Computed values

According to PBE+D3(BJ), a neutral bismuth antisite on the tellurium site (BiTe) in hexagonal BiTeCl (space group P6<sub>3</sub>mc) (-1% biaxial strain in the (0001) plane of the ordered structure, 24-atom supercell) (remark: doubtful) has a net spin moment of the cell of 0.445 μB and a largest spin moment on one atom of 0.110 μB. At the DFT (PBEsol) level, Ag substituting for Ge in SiGeO4 (space group Cmmm) (under -2.25% of biaxial strain in the (001) plane ({001} on the underlying tetragonal axes), 1 in 4) (remark: doubtful) shows a net spin moment of the cell of 0.500 μB and a largest spin moment on one atom of 0.195 μB. According to PW91, a neutral B vacancy in BP (space group Imm2) (under -1.2% of biaxial strain in the (110) plane, 32-atom cell) (remark: doubtful: the moment doesn't fit the electron count, so bands are partly filled on this k-mesh) has a net spin moment of the cell of 1.669 μB and a largest spin moment on one atom of 0.274 μB. At the hybrid DFT (HSE06) level, Te substituting for I (site 1 of 3) in Cs2Mg2Br3I3 (space group Pm) (16.7% Te) (remark: doubtful) shows a net spin moment of the cell of 0.000 μB and a largest spin moment on one atom of 0.000 μB. At the DFT (PBE) level, a neutral aluminum vacancy defect (VAl) (site 1 of 3) in monoclinic Ga<sub>4</sub>Al<sub>3</sub>As<sub>7</sub> (space group Cm) (42-atom simulation cell) (remark: doubtful) shows a net spin moment of the cell of 0.166 μB and a largest spin moment on one atom of 0.028 μB. According to DFT (PBE), a neutral antimony antisite on the aluminum site (SbAl) (site 2 of 3) in triclinic Ga<sub>3</sub>Al<sub>3</sub>As<sub>5</sub>Sb (space group P1) (24-atom simulation cell) has a net spin moment of the cell of 0.087 μB and a largest spin moment on one atom of 0.015 μB. At the BLYP level, Cd substituting for Li in LiF2H (space group R-3m) (1 in 16) shows a net spin moment of the cell of 1 μB and a largest spin moment on one atom of 0.503 μB. At the DFT (PBEsol) level, a lead substitutional on gold (PbAu) (site 1 of 2) in orthorhombic Cs<sub>4</sub>AgAu<sub>3</sub>O<sub>4</sub> (space group Fmm2) (site fraction 1/9) shows a net spin moment of the cell of 1 μB and a largest spin moment on one atom of 0.047 μB. At the TPSS level, a gallium substitutional on germanium (GaGe) (site 2 of 2) in monoclinic Zr<sub>3</sub>Ge<sub>3</sub>N<sub>8</sub> (space group C2) (site fraction 1/6) shows a net spin moment of the cell of 1.002 μB and a largest spin moment on one atom of 0.168 μB. At the DFT (PBEsol) level, a tin substitutional on antimony (SnSb) in half-Heusler ZrCoSb (site fraction 1/8) (remark: doubtful) shows a net spin moment of the cell of 0.265 μB and a largest spin moment on one atom of 0.023 μB. According to DFT (PBEsol), a neutral strontium vacancy defect (VSr) in rhombohedral Sr<sub>2</sub>NCl (space group R-3m) (28-atom supercell at +1% (0001) epitaxial strain) has a net spin moment of the cell of 1.999 μB and a largest spin moment on one atom of 0.356 μB. According to DFT (r2SCAN), an yttrium substitutional on zirconium (YZr) (site 2 of 2) in orthorhombic ordered Hf<sub>0.25</sub>Zr<sub>0.75</sub>O<sub>2</sub> (space group Pmm2) (site fraction 1/6) has a net spin moment of the cell of 0.999 μB and a largest spin moment on one atom of 0.132 μB.